First-principles data

| formula | space group | theory | calculated band gap [eV] |
|---|---|---|---|
| BiInSb2Se6 | Cm | HSEsol | 0.98 |
| Rh7Ge | Pmm2 | r2SCAN+rVV10 | 0.00 |